Simulation summary

* HfTiNi2 (P2_1/m, no. 11): HSE06 calculated energy gap 0.00 eV
* BeCd2SeTe2 (I-4m2, no. 119), substitutional B impurity at the Be site, sublattice concentration 1/5: r²SCAN lattice parameter along the a axis 4.261 Å, c lattice constant 18.89 Å, average nearest-neighbor distance at the 4-coordinate dopant site 2.412 Å, per-atom volume change ΔV/V0 -0.206 %